When ordered MgHf0.5Zr1.5N3 in C2/m is calculated with GGA-PBEsol, the formation energy is -1.70 eV/atom.